Calculated properties

With LAK + Boltzmann transport with a constant mean free path, we obtain for hexagonal SrGaSn (P6_3/mmc, #194) (cell and coordinates from the r²SCAN meta-GGA) (remark: not checked against measurements) an orbital contribution to the transverse MR ratio (3-axis avg., B·λ = 100 T·nm) of 1.1 %, an orbital contribution to the transverse MR ratio (3-axis avg., B·λ = 1000 T·nm) of 65 %, an orbital LMR at B × MFP = 100 T nm (mean of three axes) of 0.21 % and an orbital LMR at B × MFP = 1000 T nm (mean of three axes) of 5.9 %. With r2SCAN + Boltzmann transport with a constant mean free path, we obtain for tetragonal ReGa3 (P4_2/mnm, #136) (cell and coordinates from the r²SCAN meta-GGA) (remark: not checked against measurements) an orbital contribution to the transverse MR ratio (3-axis avg., B·λ = 100 T·nm) of 2.1 %, an orbital contribution to the transverse MR ratio (3-axis avg., B·λ = 1000 T·nm) of 52 %, an orbital LMR at B × MFP = 100 T nm (mean of three axes) of 1.0 % and an orbital LMR at B × MFP = 1000 T nm (mean of three axes) of 22 %.